1. K3 La1 Sb2 (P21/m, No. 11): DFT (r2SCAN) E_f -0.82 eV atom⁻¹
2. Ag1 Hg2 I5 Xe2 (Cm, No. 8): r²SCAN+D4 E_f -0.27 eV atom⁻¹
3. Ba2 Ni1 O6 Re1 (Fm-3m, No. 225): DFT (r2SCAN) E_f -2.31 eV atom⁻¹
4. Hf1 Mo1 (P4/nmm, No. 129): DFT (PBE) E_f -0.02 eV atom⁻¹